First-principles data

transition-state theory on HSE06-D3(BJ)//r²SCAN+rVV10 run on amorphous SiO2 with 4.1 OH/nm², reaction CF3C2H4SH → C3H4F3S* + H* (by S-H scission, opening one of the surface's Si-O bonds), 10 Pa gas pressure, 1.45 nm² cell (remark: r2SCAN+rVV10 missed its lab check on sticking probabilities; a lower path may exist; one patch of a glass that a learned potential made; the slab has a lower form; with estimated vibrations) finished: log10 k_fwd (k_fwd in s⁻¹, adsorbed reactant) at 250 °C = -2.0
transition-state theory on HSE06-D3(BJ)//r²SCAN+rVV10 run on amorphous Si3N4 with 4.3 NH2 and 4.3 NH per 100 Å² of surface, reaction [C4H10N]H* + Hf(NMe2)4 → [C4H10N]Hf(NMe2)3* + HNMe2 (Hf(NMe2)4 = tetrakis(dimethylamido)hafnium) at a full inhibitor layer of butylamine (bound by BuNH2 → C4H11N*; 1.7 per nm²), 10 Pa gas pressure, 1.16 nm² cell (remark: not checked against measurements; an unconfirmed saddle; its edge-sharing tetrahedra may be unusually reactive; one patch of a glass that a learned potential made; other bonds change too; the slab has a lower form; with estimated vibrations) finished: log10 k_fwd (k_fwd in s⁻¹, adsorbed reactant) at 250 °C = 4.9